Computed values

- ScAgTe2O8 in Cmmm: DFT-PBEsol lowest optical phonon frequency at Γ (imaginary shown as negative) 80.83 1/cm
- WSb2S in C2/m, (010) surface, 7.9 Å film: r2SCAN+SOC calculated band-gap energy 0.0 eV
- Fe9PtNi2 in P4/mmm, substitutional Ag on the Fe site (next to 8 Fe), 1 in 18: DFT (r2SCAN) (remark: doubtful: the cells may differ in a second way, such as a distortion that only some of them made, so their differences needn't come from the stated change) net spin magnetic moment per cell 51.26 μ_B
- TaPd in P4/nmm, substitutional Li on the Pd site, 1 in 16: hybrid DFT (HSE06) density of electronic states g(E) within roughly 0.4 eV on either side of the Fermi level 0.417 states/eV per atom
- (001)-oriented Ru2Ni surface in Cmcm, 8.4 Å film: DFT (r2SCAN) work function 5.1 eV
- RhPd8 in I4/mmm, neutral missing Pd atom (next to 11 Pd and 1 Rh), 27-atom cell: r2SCAN+SOC density of electronic states g(E) within roughly 0.4 eV on either side of the Fermi level 1.671 states/eV per atom
- (11-20)-oriented YGaN2 surface in P3m1, 7.0 Å film: DFT (r2SCAN) VBM depth below vacuum 3.8 eV
- InCu3Ga4O8 in Pmm2, neutral missing O atom (site 2 of 4), 32-atom cell: DFT-PBEsol largest single-site spin moment (m_max) 0.005 μ_B
- ScOBr in Pmmn, sheet, 3 layers: SCAN+rVV10 calculated band-gap energy 3.8 eV
- Ca2MoN3 in P-1, substitutional C on the N site (site 2 of 3), 1 in 18: HSE12s calculated HOMO-LUMO energy gap ΔEHL 1.132 eV, net spin magnetic moment per cell 1 μ_B, largest single-site spin moment (m_max) 0.200 μ_B
- wolframite-type ScTaO4 in P2/c, (110) surface, 3.7 Å film: hybrid DFT (HSE06) calculated band-gap energy 5.3 eV
- RbGaSbH in P3m1, Te substituting for Sb, 1 in 9: hybrid DFT (HSE06) (remark: doubtful: it includes the strain energy of another functional's geometry) ΔE_sub 0.4 eV